Simulation summary

crystal	symmetry	system	theory	surface energy per unit area [J m-2]
WC-type NbN	P-6m2, #187	(11-20) surface plane, film thickness 5.9 Å	DFT (PBE)	2.80